zinc-blende SiC, substitutional Li on the C site, charge state +1, 2 unpaired electrons, off-site Li resembling a vacancy-interstitial pair by DFT (r2SCAN) (remark: rough, as a distortion around the defect is nearly unstable) → stretching force constant between Li and C (the 2 nearest C among the neighbors of Li and of its starting site) 3.7 eV/Å², stretching force constant between Li and C (the 3rd nearest C among the neighbors of Li and of its starting site) 3.4 eV/Å², stretching force constant between Li and Si (the 2 nearest Si among the neighbors of Li and of its starting site) 5.1 eV/Å², stretching force constant between Li and Si (the 3rd nearest Si among the neighbors of Li and of its starting site) 4.8 eV/Å², stretching force constant between Li and Si (the 4th to 5th nearest Si among the neighbors of Li and of its starting site) 3.4 eV/Å², stretching force constant between Li and Si (the 6th nearest Si among the neighbors of Li and of its starting site) 3.3 eV/Å²